Simulation summary

At the PET-OMat-S (machine-learned potential) level, TiMoN2 (P-3m1) shows a Hill shear modulus of 182.2 GPa, a VRH Young's modulus of 454.2 GPa, an elastic constant C11 of 478.6 GPa, an elastic constant C12 of 153.8 GPa, an elastic constant C13 of 209.0 GPa and an elastic constant C33 of 624.1 GPa.